GaN(10-10) with Ga–F and N–H capping, one per top atom, after 6.1 N per nm² have each given way to 3 F, reaction N(surface) + 3 HF(g) → 3 F(surface) + NH3(g), surface area of 0.99 nm² per cell
functional: r2SCAN+rVV10
remark: not checked against measurements
mean ΔE_rxn from zero up to this coverage: -2.04 eV
interval-averaged reaction energy (coverage from 4.1/nm² to the current coverage): -2.56 eV